Computed values

Formula, System, Functional, Remark, Result
"Si(100)-(2×1), with one OH and one H on each dimer, and every OH on the same side of the row", "reaction O-H* + HfCl4 → O-HfCl3* + HCl (first ligand exchange), 1.18 nm² cell", ωB97M-V//r2SCAN+rVV10, r2SCAN+rVV10 missed its lab check on barriers, "activation energy from the adsorbed state 0.89 eV; energy of the transition state above the separated reactants -0.55 eV; activation energy of the reverse reaction starting from the adsorbed products 0.29 eV; max(Ej − Ei) over all states i and later states j of the reaction path, including the desorbed state 0.89 eV"
a-SiO₂ with a free-OH surface coverage of 1.4 groups/nm², "etch step (*O)3Si(OH) + HF(g) → (*O)2SiF(OH) + *OH (HF breaking the Si-O back bond, with a neighbouring group of the surface as the proton's relay), four-coordinate Si site, Si-O = 1.62/1.63/1.65/1.66 Å in the initial state, 1.63 Å bond dissociates, 1.45 nm² periodic cell", rev-vdW-DF2//r2SCAN+rVV10, "r2SCAN+rVV10 missed its lab check on barriers; one patch of a glass that a learned potential made; one site of one small amorphous model; other bonds change too; the surface is metastable, as it has a lower form", activation energy from the adsorbed state 1.42 eV; ΔETS vs. isolated reactants 1.04 eV; reverse barrier 2.29 eV